According to r2SCAN+U fit to orders, calcite-type VBO3 (space group R-3c) (transition: Curie) has a Curie temperature T_C in the mean-field approximation (energy-mapping method) of 79 K, a Curie-Weiss temperature from energy mapping of 79 K, a spin-wave bandwidth from exchange constants fitted to magnetic orderings of 43 meV and a spin wave stiffness coefficient from exchange constants fitted to spin configurations of 43 meV Å².
According to r2SCAN+rVV10 fit to orders, Fe2Zn5Cd2S10 (space group Pma2) (transition: Curie) has a Curie temperature T_C in the mean-field approximation (energy-mapping method) of 1500 K, a Curie-Weiss temperature from energy mapping of -2368 K and a spin-wave bandwidth from exchange constants fitted to magnetic orderings of 196 meV.